A Zn atom (bonded to 4 O at 1.96 to 2.00 Å) in InGaZnO₄ (amorphous, quench rate = 3 K/ps) (non-defective cell, melt-quench realization 1) was studied in r²SCAN (remark: such values missed their lab check; a learned potential made the glass), where its ⁶⁷Zn quadrupolar coupling constant C_Q equals 16.4 MHz and its quadrupole asymmetry parameter η equals 0.88.